Computed values

Calculations on Mn at the Cr position (Mn_{Cr}) in FeCrY2 in R3m (site fraction 1/7) with DFT-PBEsol yield a substitutional energy of -0.51 eV.
Calculations on the neutral Sr vacancy (V_{Sr}) (15-fold site) in Au2Ca3Sr4 in C2/m (27-atom host supercell) with DFT-PBEsol yield a density of electronic states g(E) within roughly 0.4 eV on either side of the Fermi level of 0.929 states/eV per atom.